DFT results

Compound, Symmetry, System, Theory, Maximum first-shell Se–neighbour separation r_max [Å], (001) out-of-plane strain [%]
W2Mo2S7Se, "Pm, no. 6", ε_biax = -1.5% in the (001) plane, PBE+D3(BJ), 2.517, 0.808